Computed values

NiSiP (F-43m) / LDA / heat of formation: -0.3 eV per atom
orthorhombic Al₅As₃Se₃ (Pmm2) / r²SCAN / heat of formation: -0.8 eV per atom
orthorhombic AgFr₄Br₃ (Cmmm) / r²SCAN / heat of formation: -1.5 eV per atom
tetragonal KRbS (P4₂/mmc) / PBEsol / heat of formation: -1.0 eV per atom
orthorhombic Sn₂SiGe₂ (Imm2) / LDA (remark: doubtful: it includes the strain energy of another functional's geometry) / heat of formation: 0.1 eV per atom
NbCoSi2 (P4/nmm) / r²SCAN / heat of formation: -0.5 eV per atom
CrCuSe4 (P2/m) / MACE-MPA-0 (machine-learned potential) / heat of formation: -0.3 eV per atom
triclinic CaBaSeS (P1) / SevenNet-l3i5 (machine-learned potential) / heat of formation: -2.0 eV per atom
monoclinic GaAl₄NPAs₃ (Cm) / r2SCAN+SOC / heat of formation: -0.6 eV per atom
orthorhombic Ag₃Zn₃Pd₂La₄ (Fmm2) / r²SCAN / heat of formation: -0.5 eV per atom
hexagonal MoHf₂Ta₂P₅ (P6̄m2) / HSE06 (remark: doubtful: it includes the strain energy of another functional's geometry) / heat of formation: -1.0 eV per atom
hexagonal Sc₅C₃N (P6₃mc) / WC (remark: doubtful: it includes the strain energy of another functional's geometry) / heat of formation: -0.7 eV per atom